First-principles data

* SnCuO<sub>2</sub>, nanosheet: GGA-PBEsol lowest zone-center optical phonon frequency (negative if imaginary) 153.4 1/cm
* AlB2-type CrB2 (P6/mmm): GGA-PBE lattice constant a 2.960 Å, c 3.031 Å, D<sub>calc</sub> 5.314 g/cm³, average distance from each atom to its closest neighbor 1.901 Å, shortest center-to-vertex distance in the Cr coordination polyhedron 2.284 Å, longest Cr bond length in the first coordination shell 2.284 Å [measured: a = 2.969 Å (hexagonal), density 5.16 g/cm³ (AlB2 type, X-ray)]
* Pd<sub>3</sub>Fe (No. 123): GGA-PBE (remark: not the ground state) D(E) averaged from about 0.4 eV below to about 0.4 eV above E<sub>F</sub> 1.042 states/eV per atom, largest atomic spin magnetic moment 3.377 Bohr magnetons [measured: Pd3Fe (ordered, Pm-3m): ordered moment 3.1 μB (for Fe)]
* cubic perovskite BZO: HSE06@PBE theoretical E<sub>gap</sub> 4.98 eV [measured: band gap 5.33 eV (cubic perovskite)]
* Pd<sub>2</sub>RuNiGe<sub>2</sub> (No. 187): SevenNet-l3i5 (machine-learned potential) volume 14.0 Å^3/atom
* BaSn<sub>2</sub>PAs (No. 99), 6 GPa: r²SCAN volume 29.8 Å^3/atom
* SrMnSi<sub>2</sub> (No. 139), 4 GPa: MACE-MPA-0 (machine-learned potential) volume 19.6 Å^3/atom
* Hg3STe2 (P-3m1), on the lattice of Cd3STe2: WC D(E) averaged from about 0.2 eV below to about 0.2 eV above E<sub>F</sub> 0.482 states/eV per atom
* HfReS<sub>2</sub>Se<sub>2</sub> (No. 156), lattice parameters set to MoReS<sub>2</sub>Se<sub>2</sub> values: GGA-PBEsol total density of states (TDOS) at E<sub>F</sub> 0.810 states/eV per atom
* W<sub>4</sub>GeSi<sub>7</sub> (No. 6), -0.8% (001) biaxial strain: GGA-PBE lattice constant a 4.537 Å, lattice parameter b 4.553 Å, c 7.966 Å, D<sub>calc</sub> 10.13 g/cm³, average distance from each atom to its closest neighbor 2.602 Å, shortest center-to-vertex distance in the Ge coordination polyhedron 2.635 Å
* LuAl3O6 (R3), +2.25% biaxial strain in the (11-20) plane, other dimensions held: GGA-PBEsol theoretical E<sub>gap</sub> 4.36 eV
* Ta<sub>2</sub>Nb<sub>3</sub>VN<sub>6</sub> (No. 156): PET-MAD-S 1.6 (machine-learned potential) G<sub>VRH</sub> 218.1 GPa, E<sub>VRH</sub> 523.3 GPa, single-crystal elastic constant C11 553.4 GPa, single-crystal elastic constant C12 158.8 GPa, single-crystal elastic constant C13 117.5 GPa, single-crystal elastic constant C33 731.8 GPa
* CoPt3Ni2Si3 (P3m1): vdW-DF-C09 (remark: doubtful: it includes the strain energy of another functional's geometry) E<sub>f</sub> -0.21 eV per atom
* L21 MnNi<sub>2</sub>Si: GGA-PBEsol D(E) averaged from about 0.2 eV below to about 0.2 eV above E<sub>F</sub> 0.686 states/eV per atom, mean Fermi velocity ⟨v<sub>F</sub>⟩ 3.872 10⁵ m/s, DOS spin polarization near E<sub>F</sub> -30.22 %, largest atomic spin magnetic moment 3.200 Bohr magnetons
* Mg<sub>4</sub>TiSiO<sub>8</sub> (No. 216): SCAN volume 9.9 Å^3/atom
* Ag<sub>2</sub>GaFeTe<sub>4</sub> (No. 82): GGA-PBEsol (remark: doubtful: it includes the strain energy of another functional's geometry) E<sub>f</sub> -0.03 eV per atom